DFT results

When Ca5Ga2N4 (space group Cmce) is calculated with DFT (r2SCAN), the magnetic moment is 0.06 μB per atom.
We ran a calculation of effective masses (r2SCAN on HSE06's structure, without spin-orbit coupling) on NaInGe2O6 (space group C2/c) and found that its mean hole mass is 4.51 mₑ, its density-of-states mass of the electrons is 0.34 mₑ, its electron mass in the lightest direction is 0.33 mₑ, its electron mass in the heaviest direction is 0.35 mₑ, its electrons' distance to the next band at their edge is 2.92 eV and its density-of-states mass of the holes is 7.33 mₑ.
We ran DFT (r2SCAN) on NaGaGeO4 (space group I-4) and found that its electronic permittivity is 2.75, its lowest optical vibration is 129 cm⁻¹, its highest vibration at Γ, with the longitudinal shift is 866 cm⁻¹ and its frequency of Na in step with its own copies is 185 cm⁻¹.
We ran r2SCAN with independent particles and HSE06's gap, where absorption reaches 1 per μm on alpha-germanium nitride (remark: 0.56 eV above the gap) and found that its photon energy at which absorption reaches 1 per μm is 4.36 eV.